Simulation summary

- tetragonal perovskite SrSnO₃, pressure: 2.5 GPa: WC (remark: doubtful: it includes the strain energy of another functional's geometry) enthalpy relative to the Pm-3m structure -49.96 meV/atom
- PbHfO₃ (P4mm), pressure: 4 GPa: PBEsol enthalpy relative to the Pm-3m structure -20.47 meV/atom